Computed values

Within r2SCAN, a (10-1)-oriented KC2O2N5 surface [#14] is found to have a surface energy of 0.13 J/m².

Within r2SCAN+rVV10, a (112)-oriented ordered Mg0.5Zn0.5Te surface [#115] is found to have a surface energy of 0.44 J/m².